DFT results

Task: estimate the RPBE result for CF on Ru(0001) bearing a (2×2) quarter layer of O at hcp sites (coverage 0.99 per nm², intact) (remark: at best metastable, as a reacted form is lower in r2SCAN+rVV10).
Answer: shortest bond from adsorbate C to surface Ru 2.02 Å